First-principles data

r2SCAN+rVV10 run on Zr3Br2Cl4 (P3m1) finished: calculated direct gap Eg,dir = 1.538 eV
DFT (LDA) run on γ-Ba4Ta2O9 (P63/m, hexagonal), under uniaxial strain of +2.4% in the [1-100] direction finished: calculated direct gap Eg,dir = 3.906 eV
r2SCAN+rVV10 run on Hf3WS6Se2 (C2/m) finished: ρ_calc = 6.800 g cm⁻³, average distance from each atom to its closest neighbor = 2.511 angstrom, unit cell dimension a = 24.64 angstrom, unit-cell parameter b = 3.551 angstrom, lattice parameter c = 6.165 angstrom, lattice angle β of the conventional cell = 104.4 degrees
OFR2 run on ScInPbCl6 (P312), +1% uniaxial strain along [0001] finished: calculated energy gap = 2.91 eV
HSE06+D3 run on Hf2Sn2S5Se3 (Pm, monoclinic), in the Hf2Ti2S5Se3 lattice finished: average distance from each atom to its closest neighbor = 2.542 angstrom, average of the 6 shortest interatomic distances from the Sn site = 2.581 angstrom
optPBE-vdW run on La2OsRu2Ni (C2/m) finished: formation enthalpy = -0.25 eV/atom
DFT-HSE06 run on La6IrO12 (lanthanum iridium oxide) (R-3, rhombohedral), +2% equibiaxial strain in (0001) (remark: doubtful: the run may have ended in a false, metastable or unconverged electronic or spin state) finished: strong-absorption onset (α = 10 μm⁻¹) = 1.537 eV, optical reflectivity at a wavelength of 589 nm = 18.46 %, RI at 589 nm = 1.952, k (589 nm) = 0.928, RI at 193 nm = 2.530, k (193 nm) = 0.972
r2SCAN+SOC run on intermetallic Ti2Sn (P63/mmc, hexagonal), -2.4% equibiaxial strain in (10-10) finished: N(E) within ~0.2 eV of EF = 0.468 states/eV per atom, energy difference ΔE with respect to the unstrained lattice = 17.02 meV per atom, ⟨σ∥⟩ (tension positive) = -6.473 GPa
PET-MAD-S 1.6 (machine-learned potential) run on Sr4CdS5 (strontium cadmium sulfide) (I4/m, tetragonal) (remark: without LO-TO splitting) finished: highest Γ-point phonon frequency = 254 cm-1
optB88-vdW run on intermetallic Ti2MoPt (P4/mmm, tetragonal) finished: formation enthalpy = -0.65 eV/atom
HISS run on intermetallic CaTl2Bi2 (Cmcm, orthorhombic) (remark: doubtful: it relaxed to a cell whose proportions differ from the given one's by over 8%) finished: N(E) within ~0.2 eV of EF = 0.356 states/eV per atom, E − E(P63/mmc) = -41.61 meV per atom
mBEEF run on intermetallic CrCo3 (I4/mmm, tetragonal), +1% equibiaxial strain in (001) (remark: doubtful) finished: N(E) within ~0.2 eV of EF = 0.797 states/eV per atom, average electron speed at the Fermi level = 2.992 10⁵ m/s, spin polarization near EF = -53.75 %, highest spin magnetic moment among all atomic sites = 2.322 μB
rVV10 run on C6H2B2Cl2O4 (P-1, triclinic) finished: formation enthalpy = -0.87 eV/atom
GW (G0W0@HSE06) run on B-Ta2O5 finished: calculated energy gap = 5.02 eV; vs measured: Ta2O5 (phase not stated): band gap 4.0 eV
DFT-PBEsol run on SnHg2STe2 (P3m1, trigonal) finished: ρ_calc = 7.064 g cm⁻³, average distance from each atom to its closest neighbor = 2.744 angstrom, unit cell dimension a = 4.700 angstrom, lattice parameter c = 9.919 angstrom, average of the 4 shortest interatomic distances from the Sn site = 2.779 angstrom
r2SCAN+D3(BJ) run on WMoN2 (tungsten molybdenum nitride) (P-6m2, hexagonal) finished: N(E) within ~0.2 eV of EF = 0.508 states/eV per atom, average electron speed at the Fermi level = 6.444 10⁵ m/s
TASK run on LiCoCl3 (Cmc21), spins alternating (001) planes finished: calculated direct gap Eg,dir = 1.375 eV
DFT-PBEsol run on CVMo (P3m1) finished: N(E) within ~0.2 eV of EF = 0.543 states/eV per atom
MACE-MPA-0 (machine-learned potential) run on intermetallic Fe7SnAl4 (P-3m1, trigonal) finished: wavenumber of the lowest-lying optical phonon at the Brillouin zone centre (negative if imaginary) = 83.27 cm-1
DFT-r2SCAN run on In6S2OSe6 (Imm2) (remark: doubtful) finished: harmonic average of the effective mass of holes over crystal directions = 0.719 m0
DFT-PBEsol run on CaPtP6 (calcium platinum phosphide) (C2/m, monoclinic), in the SrPtP6 lattice finished: bulk modulus = 40 GPa
PBEsol+D3 run on intermetallic LaAg2Pb2 (I4/mmm, tetragonal) (remark: doubtful: it includes the strain energy of another functional's geometry) finished: formation enthalpy = -0.29 eV/atom
DFT-PBEsol run on In6C3N2 (R-3m, rhombohedral) finished: bulk modulus = 113 GPa
DFT-r2SCAN run on intermetallic CuZnGa2 (Cmcm, orthorhombic), -2% equibiaxial strain in (010) finished: longest Cu bond length in the first coordination shell = 2.661 angstrom, strain along the (010) plane normal = 1.439 %
DFT-PBEsol run on Be2Mg3Se2Te3 (R3m, rhombohedral), -2% equibiaxial strain in (0001) finished: harmonic average of the effective mass of holes over crystal directions = 0.425 m0, energy difference ΔE with respect to the unstrained lattice = 5.758 meV per atom, ⟨σ∥⟩ (tension positive) = -1.802 GPa
DFT-PBEsol run on intermetallic VFeCoPt (Pmmm, orthorhombic) (remark: doubtful) finished: unit cell dimension a = 3.605 angstrom, unit-cell parameter b = 3.664 angstrom, lattice parameter c = 3.668 angstrom, ρ_calc = 12.37 g cm⁻³, average distance from each atom to its closest neighbor = 2.570 angstrom
SevenNet-0 (machine-learned potential) run on LiNdSe2 (R-3m) finished: stiffness matrix element C44 = 11.08 GPa, Poisson's ratio (Hill) = 0.340, longitudinal sound velocity vl (polycrystalline) = 3.363 km/s, transverse elastic wave velocity in the polycrystal = 1.656 km/s, Debye temperature from elastic wave velocities = 189.2 K
MS-PBEl run on intermetallic TaAl3 (Fm-3m, cubic) finished: N(E) within ~0.2 eV of EF = 0.893 states/eV per atom, average electron speed at the Fermi level = 3.741 10⁵ m/s
DFT-PBEsol run on intermetallic ScNi2Zn (P4/mmm, tetragonal) (remark: without LO-TO splitting) finished: highest Γ-point phonon frequency = 295 cm-1
DFT-PBEsol run on intermetallic NiCuIr (Imma, orthorhombic), external pressure of 4.5 GPa finished: N(E) within ~0.2 eV of EF = 1.558 states/eV per atom, spin polarization near EF = -5.84 %, highest spin magnetic moment among all atomic sites = 0.286 μB
rev-vdW-DF2 run on Si2Se3 (P-31m, trigonal) finished: average volume per atom = 22.4 Å³ per atom
DFT-HSE06 run on TiZrSnS6 (titanium zirconium tin sulfide) (R3, rhombohedral) finished: calculated energy gap = 1.13 eV